Simulation summary

Calculations on the reaction CCTBA → Co2(CO)5(C6H10)* + CO (CCTBA = dicobalt hexacarbonyl tert-butylacetylene) on a-SiO2 with a surface OH coverage of 4.1 per nm² (at a gas pressure of 10 Pa, in a 1.45 nm² simulation cell) with transition-state theory on r²SCAN+rVV10 (remark: this method missed its lab check on sticking probabilities; an approximate top, which may be no true saddle; an unconfirmed saddle; one patch of a glass that a learned potential made; the saddle may be that of another motion; the slab has a lower form; with estimated vibrations) yield a log10 of the net rate per site in s⁻¹, ignoring competing reactions (150 °C) of -9.4, a log10 of the net rate per site in s⁻¹, ignoring competing reactions (250 °C) of -7.8, a log10 of the net rate per site in s⁻¹, ignoring competing reactions (350 °C) of -6.6 and a log10 of the net rate per site in s⁻¹, ignoring competing reactions (450 °C) of -5.7.